* hexagonal K6Se4Zn [P63mc, #186], +0.75% isotropic strain within the (0001) plane: GGA-PBE hole effective mass mh* harmonically averaged over directions 1.021 m_0, energy difference ΔE with respect to the unstrained lattice 0.386 meV per atom, mean biaxial stress (tension positive) 0.274 GPa
* monoclinic ordered Mg0.2Zn0.8O [Cm, #8]: GGA-PBE hole effective mass mh* harmonically averaged over directions 0.544 m_0
* orthorhombic O6PbSrTi2 [Imm2, #44], +3% uniaxial deformation along [001], cell otherwise fixed: GGA-PBE (remark: doubtful) hole effective mass mh* harmonically averaged over directions 1.265 m_0
* trigonal ordered Sc0.5Ga0.5N [P3m1, #156], +3% isotropic strain within the (11-20) plane: DFT-LDA (remark: doubtful) hole effective mass mh* harmonically averaged over directions 0.977 m_0
* orthorhombic ordered Ba0.5Sr0.5FCl [Imma, #74]: r2SCAN+D4 hole effective mass mh* harmonically averaged over directions 1.927 m_0
* rhombohedral ordered PbZr0.5Ti0.5O3 [R3m, #160]: GGA-PBE hole effective mass mh* harmonically averaged over directions 0.696 m_0
* trigonal HfO6SiZr [P3m1, #156]: GGA-PBEsol (remark: doubtful) hole effective mass mh* harmonically averaged over directions 1.318 m_0
* delafossite copper indium oxide [R-3m, #166]: GGA-PBE (remark: doubtful) hole effective mass mh* harmonically averaged over directions 3.248 m_0
* trigonal Hf2O6Sn [P-3m1, #164], at p = 10 GPa: PW91 hole effective mass mh* harmonically averaged over directions 0.980 m_0
* ScAlO3 [R32], -1% uniaxial strain along [0001]: vdW-DF (remark: doubtful) hole effective mass mh* harmonically averaged over directions 1.264 m_0
* GeSSb2Te3, 2D slab, in-plane uniaxial ε = +1.5%, ⊥ shortest lattice translation: GLLB-SC (remark: doubtful: the k-points may have missed a band edge, or a crossing of bands) hole effective mass mh* harmonically averaged over directions 0.273 m_0
* monoclinic ordered In0.25Al0.75P0.25As0.75 [Pm, #6], -2.4% uniaxial deformation along [001]: DFT-LDA hole effective mass mh* harmonically averaged over directions 0.245 m_0
* ZrPtS4 [P2/m]: r2SCAN meta-GGA hole effective mass mh* harmonically averaged over directions 0.575 m_0
* rhombohedral ordered NaTa0.5Nb0.5O3 [R-3, #148]: PW91 (remark: doubtful) hole effective mass mh* harmonically averaged over directions 3.784 m_0
* ClScTe, 2D slab, uniaxial strain εxx = -2%, x ∥ shortest lattice vector: DFT-LDA hole effective mass mh* harmonically averaged over directions 1.514 m_0
* Hf2SiN4 [Pm]: revTPSS (remark: doubtful) hole effective mass mh* harmonically averaged over directions 1.887 m_0
* YInAl2N4 [P2/m]: GGA-PBEsol hole effective mass mh* harmonically averaged over directions 0.573 m_0
* TiSiO4 [C2/m], -1.5% uniaxial strain along [010]: r2SCAN meta-GGA hole effective mass mh* harmonically averaged over directions 2.004 m_0, energy difference ΔE with respect to the unstrained lattice 2.309 meV per atom, uniaxial stress (+ tensile, − compressive) -4.591 GPa
* monoclinic GeSi2 [Cm, #8], +1.6% uniaxial deformation along [010], cell otherwise fixed: GFN1-xTB (tight binding) hole effective mass mh* harmonically averaged over directions 0.383 m_0, energy difference ΔE with respect to the unstrained lattice 2.282 meV per atom, uniaxial stress (+ tensile, − compressive) 1.844 GPa
* orthorhombic Br2HNaZn [Pmmm, #47], at p = 10 GPa: GGA-PBEsol hole effective mass mh* harmonically averaged over directions 0.689 m_0
* SiO2 [Ima2], +1.5% biaxial strain in the (001) plane: PBE+D3 (remark: doubtful) hole effective mass mh* harmonically averaged over directions 4.308 m_0
* orthorhombic Al2B3InN6 [Amm2, #38]: PBE+D3(BJ) (remark: doubtful) hole effective mass mh* harmonically averaged over directions 1.034 m_0
* tetragonal ordered Sn0.5Ge0.5O2 [I41md, #109], +1.5% isotropic strain within the (001) plane: revPBE+D3 hole effective mass mh* harmonically averaged over directions 1.503 m_0, energy difference ΔE with respect to the unstrained lattice 3.944 meV per atom, mean biaxial stress (tension positive) 3.566 GPa
* rhombohedral B4Co3LaO12 [R32, #155], +3% biaxial strain parallel to (0001), zero out-of-plane strain: LAK hole effective mass mh* harmonically averaged over directions 2.577 m_0